Q: What does r2SCAN+rVV10 give for Sn3Sb2Se6 (P-3)?
A: The elastic constant C15 is -0.7 GPa.

Task: estimate the r2SCAN result for Sr(BF4)2 (C2/m).
Answer: elastic constant C46 -4.1 GPa

Task: estimate the r2SCAN result for BaSr2WO6 (P21/c).
Answer: elastic constant C46 -5.2 GPa

Task: estimate the r2SCAN result for Ti3NbZn (C2/m).
Answer: elastic constant C11 172 GPa, elastic constant C12 50.7 GPa, elastic constant C13 82.1 GPa, elastic constant C22 179 GPa, elastic constant C23 105 GPa and elastic constant C33 167 GPa